DFT results

| Crystal | Symmetry | measured | Theory | Remark | Result |
|---|---|---|---|---|---|
| sodium rhodium oxide NaRhO3 | No. 148 | - | r²SCAN | - | largest atomic magnetic moment 0.78 Bohr magnetons; saturation magnetization 0.00 T; E(lowest non-FM order) − E(FM) -15 meV per magnetic atom |
| NiPt4 intermetallic | No. 12 | - | r²SCAN | - | largest atomic magnetic moment 1.24 Bohr magnetons; saturation magnetization 0.00 T; absolute value of the spin polarization at EF 0.00 %; E(lowest non-FM order) − E(FM) -19 meV per magnetic atom |
| ScCr6Te8 | P-3m1 | - | r2SCAN+rVV10 | - | largest atomic magnetic moment 3.73 Bohr magnetons; saturation magnetization 0.73 T; absolute value of the spin polarization at EF 100 %; E(lowest non-FM order) − E(FM) 69 meV per magnetic atom |
| Ba32CuF16O48Y15 | No. 8 | - | r²SCAN | - | largest atomic magnetic moment 0.93 Bohr magnetons; saturation magnetization 0.01 T |
| Gd5NO12Si3 | No. 176 | - | r²SCAN | the magnetic order is undecided | largest atomic magnetic moment 6.89 Bohr magnetons; saturation magnetization 0.00 T; E(lowest non-FM order) − E(FM) -1 meV per magnetic atom |
| Ba4Ni3V(P2O7)4 | P1 | - | r2SCAN+U | the magnetic order is undecided | largest atomic magnetic moment 2.26 Bohr magnetons; saturation magnetization 0.10 T; E(lowest non-FM order) − E(FM) -4 meV per magnetic atom |
| cesium sodium cerium fluoride Cs2NaCeF6 | No. 225 | - | r2SCAN+U | the magnetic order is undecided | largest atomic magnetic moment 0.93 Bohr magnetons; saturation magnetization 0.06 T; E(lowest non-FM order) − E(FM) 0.0 meV per magnetic atom |
| strontium cobalt molybdenum oxide Sr2CoMoO6 | No. 12 | - | r2SCAN+U | - | largest atomic magnetic moment 2.61 Bohr magnetons; saturation magnetization 0.00 T; E(lowest non-FM order) − E(FM) -12 meV per magnetic atom |
| Cr2La3O12Ru2Sr | No. 1 | - | r²SCAN | - | largest atomic magnetic moment 2.29 Bohr magnetons; saturation magnetization 0.15 T; absolute value of the spin polarization at EF 100 % |
| iron cobalt silicide Fe5Co4Si | No. 65 | - | r²SCAN | - | largest atomic magnetic moment 3.00 Bohr magnetons; saturation magnetization 2.14 T; absolute value of the spin polarization at EF 1 %; E(lowest non-FM order) − E(FM) 194 meV per magnetic atom |
| Li4Fe3CrO8 | Pmma | - | r2SCAN+U | - | largest atomic magnetic moment 4.00 Bohr magnetons; saturation magnetization 0.97 T; E(lowest non-FM order) − E(FM) -25 meV per magnetic atom |
| Ge8Hf16MoO64Zr7 | No. 111 | - | r²SCAN | the magnetic order is undecided | largest atomic magnetic moment 1.21 Bohr magnetons; saturation magnetization 0.02 T |
| gadolinium zirconium oxide Gd2Zr2O7 | No. 40 | - | r²SCAN | the magnetic order is undecided | largest atomic magnetic moment 6.88 Bohr magnetons; saturation magnetization 0.00 T; E(lowest non-FM order) − E(FM) -2 meV per magnetic atom |
| Cd3Cu8GaGdGe3Se12Te4 | No. 8 | - | r2SCANh | - | largest atomic magnetic moment 7.02 Bohr magnetons; saturation magnetization 0.10 T |
| copper vanadium oxide Cu2V4O9 | No. 15 | - | r2SCAN+U | - | largest atomic magnetic moment 1.48 Bohr magnetons; saturation magnetization 0.31 T; E(lowest non-FM order) − E(FM) 6 meV per magnetic atom |
| Mg8V15AsO31N | P1 | - | r2SCAN+U | the magnetic order is undecided | largest atomic magnetic moment 1.93 Bohr magnetons; saturation magnetization 0.00 T; E(lowest non-FM order) − E(FM) -26 meV per magnetic atom |
| KFeSi3O8 | P-1 | - | r2SCANh | - | largest atomic magnetic moment 3.83 Bohr magnetons; saturation magnetization 0.00 T; E(lowest non-FM order) − E(FM) -6 meV per magnetic atom |
| FNi2O11Re3Ru | No. 2 | - | r²SCAN | - | largest atomic magnetic moment 1.58 Bohr magnetons; saturation magnetization 0.00 T; absolute value of the spin polarization at EF 0.00 %; E(lowest non-FM order) − E(FM) -23 meV per magnetic atom |
| yttrium niobium nitride Y2Nb3N | No. 129 | - | r²SCAN | the magnetic order is undecided | largest atomic magnetic moment 0.15 Bohr magnetons; saturation magnetization 0.03 T; absolute value of the spin polarization at EF 7 %; E(lowest non-FM order) − E(FM) -3 meV per magnetic atom |
| strontium ruthenium oxide SrRuO3 | No. 63 | SrRuO3 (orthorhombic, Pnma): saturation magnetisation 0.25 T (0 K); SrRuO3 (perovskite, Pnma): ordered moment 1.4 μB (for Ru, neutron diffraction) | r²SCAN | - | largest atomic magnetic moment 1.02 Bohr magnetons; saturation magnetization 0.00 T; E(lowest non-FM order) − E(FM) -128 meV per magnetic atom |
| lanthanum uranium sulfide LaUS2 | No. 166 | - | r²SCAN | - | largest atomic magnetic moment 2.51 Bohr magnetons; saturation magnetization 0.37 T; absolute value of the spin polarization at EF 13 %; E(lowest non-FM order) − E(FM) 10 meV per magnetic atom |
| thallium nickel iron telluride Tl2Ni3Fe3Te6 | No. 1 | - | r²SCAN | - | largest atomic magnetic moment 3.06 Bohr magnetons; saturation magnetization 0.00 T; absolute value of the spin polarization at EF 0.00 %; E(lowest non-FM order) − E(FM) -46.8 meV per magnetic atom |
| potassium scandium oxide KSc5O2 | No. 187 | - | r²SCAN | the magnetic order is undecided | largest atomic magnetic moment 0.55 Bohr magnetons; saturation magnetization 0.06 T; absolute value of the spin polarization at EF 16 %; E(lowest non-FM order) − E(FM) -15 meV per magnetic atom |
| manganese boride MnB2 | No. 62 | MnB2 (AlB2 type, P6/mmm): saturation moment per atom 0.0833 μB (bulk magnetic measurements); MnB2 (P6/mmm): ordered moment 2.6 μB (for Mn, 77 K) | r²SCAN | - | largest atomic magnetic moment 1.06 Bohr magnetons; saturation magnetization 0.51 T; absolute value of the spin polarization at EF 12 %; E(lowest non-FM order) − E(FM) 40 meV per magnetic atom |